{"compound": "In4SbN3", "space_group": "P-43m", "method": "DFT-PBEsol", "remark": "doubtful", "D(E) averaged from about 0.4 eV below to about 0.4 eV above EF [states/eV per atom]": 0.268}
{"compound": "Au", "space_group": "Im-3m", "method": "DFT-r2SCAN", "D(E) averaged from about 0.4 eV below to about 0.4 eV above EF [states/eV per atom]": 0.273}